First-principles data

1. a-Al2O3 surface at a coverage of 7.2 OH/nm², band of the Al-O stretch of OH bonded to Al (mixed with the motion of the slab's own bonds; one mode per cell) at the reacting site before the step O-H* + SiMe3(NMe2) → O-SiMe3* + HNMe2, supercell cross-section 1.1 nm²: r²SCAN+rVV10 (remark: not checked against measurements; one small patch, and a learned potential made the glass) absolute IR intensity A per cell (E-field perpendicular to the surface) 31 km/mol
2. non-crystalline In–Ga–Zn oxide with [In]:[Ga]:[Zn] = 1:3:6, O atom (bonded to 1 Ga and 3 Zn; 2.74 Å from the defect) at an O vacancy holding one H (charge -1; as H on metal; the missing O was bonded to 1 Ga and 2 Zn; nearest metals Ga at 1.5 Å, Zn at 1.7 Å, Zn at 1.8 Å, Zn at 2.7 Å and Ga at 3.3 Å): r2SCAN (remark: such values missed their lab check; a learned potential made the glass; metals trap two of the electrons, and in HSE06 such forms are almost never as stable as charge +1) ¹⁷O quadrupole coupling C_Q (eQV_zz/h) 2.26 MHz, asymmetry η_Q of the quadrupole coupling tensor 0.77
3. (2×1) Ge(001) with H termination everywhere else, band of the symmetric Ge-H stretch of GeH3 bonded to Ge (one mode per cell) at the reacting site before the step GeH3* → GeH* + H2(g) (at the two atoms of one dimer (Ge-GeH3 and Ge-H)), supercell cross-section 2.6 nm²: PBEsol (remark: not checked against measurements; rough, from few k-points) infrared intensity per cell, sum of the two in-plane polarizations 57 km/mol
4. reaction AlH3(N(CH3)3)* → AlH2(N(CH3)3)* + H* on Al-terminated θ-CuAl2(001) precovered with 21.9 Cu per nm², cell cross-section 1.46 nm^2: rev-vdW-DF2 (remark: this method missed its lab check on clean surfaces' barriers; the layer has a lower arrangement that the search missed; the barrier may be far too high, as the path may not begin at the reactant's lowest pose; the surface itself rearranges; counts from the reactant's rearranged layer; the top may be too high, as its layer is in a higher form than the reactant's; the layer is metastable) E_a,app (from the gas-phase reactant) -2.08 eV, transition-state destabilisation relative to the clean surface, both energies referenced to the gas (positive = less stable) -0.98 eV
5. reaction of the ZrO2 model cluster Zr(OH)3-OZr(OH)3 with HF2⁻ and NH4⁺ in water that breaks the Zr–O bond, 3 additional explicit water molecules, 1 M preassociated etchant, incoming ligand binds to the metal first: ωB97M-V/SMD//B3LYP-D4 (remark: this method missed its lab check; rough, as its top isn't a saddle; the metal has fewer neighbors than in many solids, so may react far more easily than its film; the metal may hold too few waters; ωB97M-V's barriers on metals are below measured ones; forms with a further bridge, which can be much lower, were left out) Gibbs energy of activation at 25 °C taken as the largest increase from the reactants or any preceding minimum 53.6 kJ/mol, base-10 logarithm of the per-bond Eyring rate in s⁻¹ at 25 °C and a pre-associated etchant concentration of 1 mol L⁻¹ 3.4
6. gas-phase reaction SiH3(NiPr2) → SiH2(NiPr2) + H: ωB97M(2)//PBE0-D3(BJ) reaction enthalpy for bond cleavage at 298 K 373.3 kJ/mol
7. β-gallia, Li replacing Ga (Li(Ga)), gallium site having 4 oxygen neighbours, mean distance 1.84 Å, excess of spin-up over spin-down worth 1 μB at charge -1 and 0 μB at charge -2, charge -2 relaxed to a metastable form: r2SCAN (remark: this method missed its lab check) (1-/2-) CTL above the VBM 1.00 eV, (1-/2-) CTL below the CBM 2.02 eV
8. isolated slab with 8 metal-atom layers built from bulk P42/nmc HfO2 in the (112) orientation, Miller indices based on a 3.6 × 3.6 × 5.2 Å unit cell, relaxed in-plane lattice constants, areas taken before relaxation, unpassivated: one-shot HSE06 on r²SCAN+rVV10 orbitals and geometries (remark: not checked against measurements; the film left that phase as it relaxed, and what it became depends on the search; the k-mesh can miss a band edge) ionisation energy (mean of both faces) 7.76 eV, mean of the top- and bottom-surface EAs 2.20 eV, calculated bandgap energy (counting any surface states) 5.56 eV